Within DFT-r2SCAN, tetragonal Zr2Ni2GaBi (I-42d, No. 122) (at 600 K) is found to have a lattice thermal conductivity κL in the a direction of 4.3 W/m·K, a κL along b of 4.3 W/m·K and a lattice part of the thermal conductivity along c of 3.6 W/m·K.
Within r²SCAN+U, orthorhombic Cs4Ni3F10 (Cmce, No. 64) (at 300 K) is found to have a lattice thermal conductivity κL in the a direction of 1.2 W/m·K, a κL along b of 0.70 W/m·K and a lattice part of the thermal conductivity along c of 1.1 W/m·K.
Within r²SCAN+U, cubic Ni4TiGeO8 (F-43m, No. 216) (at 600 K) is found to have a phonon thermal conductivity of 12 W/m·K, an isotopically pure lattice thermal conductivity of 12 W/m·K, a lattice thermal conductivity at a grain size of 100 nm of 7.1 W/m·K, a lattice thermal diffusivity αL of 3.1 mm²/s, a CV per unit volume of 3.75 MJ/(m³ K) and a heat-capacity-weighted anharmonic linewidth (% of frequency) of 2.8.
rhombohedral TlFe3(SO4)2(OH)6 (R-3m, No. 166) (at 300 K) was studied in r²SCAN+U, where its phonon thermal conductivity equals 1.7 W/m·K, its isotopically pure lattice thermal conductivity equals 1.7 W/m·K, its lattice thermal conductivity at a grain size of 100 nm equals 1.5 W/m·K, its lattice thermal diffusivity αL equals 0.73 mm²/s, its CV per unit volume equals 2.38 MJ/(m³ K) and its heat-capacity-weighted anharmonic linewidth (% of frequency) equals 7.5.
In the lab, La2O2S (P-3m1) shows a thermal conductivity of 0.05 W/(cm K), or 5 W/(m K) (hexagonal, single crystal). hexagonal La2O2S (at 300 K) was studied in DFT-r2SCAN, where its lattice thermal conductivity κL in the a direction equals 12 W/m·K, its κL along b equals 12 W/m·K and its lattice part of the thermal conductivity along c equals 8.6 W/m·K.
Within DFT-r2SCAN, trigonal BaRhRuO6 (P312, No. 149) (at 600 K) is found to have a phonon thermal conductivity of 2.8 W/m·K, an isotopically pure lattice thermal conductivity of 2.8 W/m·K, a lattice thermal conductivity at a grain size of 100 nm of 2.6 W/m·K, a lattice thermal diffusivity αL of 1.1 mm²/s, a CV per unit volume of 2.60 MJ/(m³ K) and a heat-capacity-weighted anharmonic linewidth (% of frequency) of 3.6.
Within r²SCAN+U, rhombohedral Mg2MnHfO6 (R3, No. 146) (at 600 K) is found to have a phonon thermal conductivity of 4.4 W/m·K, an isotopically pure lattice thermal conductivity of 4.5 W/m·K, a lattice thermal conductivity at a grain size of 100 nm of 3.2 W/m·K, a lattice thermal diffusivity αL of 1.2 mm²/s, a CV per unit volume of 3.66 MJ/(m³ K) and a heat-capacity-weighted anharmonic linewidth (% of frequency) of 3.0.
rhombohedral MgS (R3m, No. 160) (at 300 K) was studied in DFT-r2SCAN, where its lattice thermal conductivity κL in the a direction equals 34 W/m·K, its κL along b equals 34 W/m·K and its lattice part of the thermal conductivity along c equals 29 W/m·K.
Within DFT-r2SCAN, monoclinic MnHC2O3 (P2_1/c, No. 14) (at 300 K) is found to have a lattice thermal conductivity κL in the a direction of 2.0 W/m·K, a κL along b of 1.8 W/m·K and a lattice part of the thermal conductivity along c of 2.3 W/m·K.
Within r²SCAN+rVV10, BaLa2S4 (Pnma) (at 300 K) is found to have a phonon thermal conductivity of 2.0 W/m·K, an isotopically pure lattice thermal conductivity of 2.0 W/m·K, a lattice thermal conductivity at a grain size of 100 nm of 1.5 W/m·K, a lattice thermal diffusivity αL of 1.4 mm²/s, a CV per unit volume of 1.41 MJ/(m³ K) and a heat-capacity-weighted anharmonic linewidth (% of frequency) of 2.0.
Within r²SCAN+rVV10, CuVO4 (Imma) (at 300 K) is found to have a phonon thermal conductivity of 8.5 W/m·K, an isotopically pure lattice thermal conductivity of 8.5 W/m·K, a lattice thermal conductivity at a grain size of 100 nm of 7.0 W/m·K, a lattice thermal diffusivity αL of 3.0 mm²/s, a CV per unit volume of 2.82 MJ/(m³ K) and a heat-capacity-weighted anharmonic linewidth (% of frequency) of 3.3.
rhombohedral SiAsTe3 (R-3, No. 148) (at 300 K) was studied in r²SCAN+rVV10, where its lattice thermal conductivity κL in the a direction equals 2.2 W/m·K, its κL along b equals 2.2 W/m·K and its lattice part of the thermal conductivity along c equals 0.64 W/m·K.
RuSbS (P21/c) (at 300 K) was studied in DFT-r2SCAN, where its lattice thermal conductivity κL in the a direction equals 22 W/m·K, its κL along b equals 20 W/m·K and its lattice part of the thermal conductivity along c equals 22 W/m·K.
Within r²SCAN+U, Fe14O15 (P-1) (at 600 K) is found to have a phonon thermal conductivity of 3.1 W/m·K, an isotopically pure lattice thermal conductivity of 3.1 W/m·K, a lattice thermal conductivity at a grain size of 100 nm of 2.6 W/m·K, a lattice thermal diffusivity αL of 0.81 mm²/s, a CV per unit volume of 3.81 MJ/(m³ K) and a heat-capacity-weighted anharmonic linewidth (% of frequency) of 7.4.
orthorhombic BaBiO2Cl (Cmcm, No. 63) (at 600 K) was studied in DFT-r2SCAN, where its phonon thermal conductivity equals 1.8 W/m·K, its isotopically pure lattice thermal conductivity equals 1.8 W/m·K, its lattice thermal conductivity at a grain size of 100 nm equals 1.6 W/m·K, its lattice thermal diffusivity αL equals 1.0 mm²/s, its CV per unit volume equals 1.81 MJ/(m³ K) and its heat-capacity-weighted anharmonic linewidth (% of frequency) equals 6.7.
trigonal K3ScSb2O6 (P-3m1, No. 164) (at 300 K) was studied in DFT-r2SCAN, where its phonon thermal conductivity equals 3.1 W/m·K, its isotopically pure lattice thermal conductivity equals 3.1 W/m·K, its lattice thermal conductivity at a grain size of 100 nm equals 2.5 W/m·K, its lattice thermal diffusivity αL equals 1.6 mm²/s, its CV per unit volume equals 2.00 MJ/(m³ K) and its heat-capacity-weighted anharmonic linewidth (% of frequency) equals 3.3.
Within DFT-r2SCAN, cubic CuMnCr4S8 (F-43m, No. 216) (at 300 K) (remark: metallic, and in good metals electrons carry most of the heat; the lattice part leaves out scattering by electrons, so may be too high) is found to have a phonon thermal conductivity of 14 W/m·K, an isotopically pure lattice thermal conductivity of 14 W/m·K, a lattice thermal conductivity at a grain size of 100 nm of 6.1 W/m·K, a lattice thermal diffusivity αL of 6.6 mm²/s, a CV per unit volume of 2.07 MJ/(m³ K) and a heat-capacity-weighted anharmonic linewidth (% of frequency) of 0.78.
rhombohedral CaZrN2 (R-3m, No. 166) (at 600 K) was studied in DFT-r2SCAN, where its phonon thermal conductivity equals 5.9 W/m·K, its isotopically pure lattice thermal conductivity equals 6.0 W/m·K, its lattice thermal conductivity at a grain size of 100 nm equals 4.9 W/m·K, its lattice thermal diffusivity αL equals 2.0 mm²/s, its CV per unit volume equals 2.93 MJ/(m³ K) and its heat-capacity-weighted anharmonic linewidth (% of frequency) equals 5.2.
triclinic Na2Cu2Si4O11 (P-1, No. 2) (at 600 K) was studied in DFT-r2SCAN, where its phonon thermal conductivity equals 1.8 W/m·K, its isotopically pure lattice thermal conductivity equals 1.8 W/m·K, its lattice thermal conductivity at a grain size of 100 nm equals 1.7 W/m·K, its lattice thermal diffusivity αL equals 0.68 mm²/s, its CV per unit volume equals 2.63 MJ/(m³ K) and its heat-capacity-weighted anharmonic linewidth (% of frequency) equals 7.2.
Within DFT-r2SCAN, okayamalite (Ca2SiB2O7) (at 300 K) is found to have a phonon thermal conductivity of 9.9 W/m·K, an isotopically pure lattice thermal conductivity of 10 W/m·K, a lattice thermal conductivity at a grain size of 100 nm of 6.5 W/m·K, a lattice thermal diffusivity αL of 3.9 mm²/s, a CV per unit volume of 2.53 MJ/(m³ K) and a heat-capacity-weighted anharmonic linewidth (% of frequency) of 1.5.
Within r²SCAN+U, MgMnVF6 (P42nm) (at 300 K) is found to have a phonon thermal conductivity of 7.9 W/m·K, an isotopically pure lattice thermal conductivity of 7.9 W/m·K, a lattice thermal conductivity at a grain size of 100 nm of 5.9 W/m·K, a lattice thermal diffusivity αL of 2.7 mm²/s, a CV per unit volume of 2.87 MJ/(m³ K) and a heat-capacity-weighted anharmonic linewidth (% of frequency) of 1.8.
triclinic Li2CuW2O8 (P-1, No. 2) (at 300 K) was studied in DFT-r2SCAN, where its lattice thermal conductivity κL in the a direction equals 5.3 W/m·K, its κL along b equals 5.3 W/m·K and its lattice part of the thermal conductivity along c equals 4.5 W/m·K.
tetragonal AgCuCdSiS4 (I-4, No. 82) (at 300 K) was studied in DFT-r2SCAN, where its lattice thermal conductivity κL in the a direction equals 1.8 W/m·K, its κL along b equals 1.8 W/m·K and its lattice part of the thermal conductivity along c equals 1.3 W/m·K.
Within DFT-r2SCAN, monoclinic CaTe3O8 (C2/c, No. 15) (at 600 K) is found to have a lattice thermal conductivity κL in the a direction of 2.2 W/m·K, a κL along b of 1.5 W/m·K and a lattice part of the thermal conductivity along c of 2.9 W/m·K.